First-principles data

r2SCAN+rVV10 gives InCl3 adsorbed on Si(100)-(2×1), with one H on each dimer atom (coverage 0.85 per nm², intact) (remark: at best metastable, as a reacted form is lower in r2SCAN+rVV10) a shortest bond length between an In atom of the adsorbate and an H atom of the surface of 2.00 Å and a largest change in d(In–Cl) from the free to the adsorbed molecule of 0.034 Å.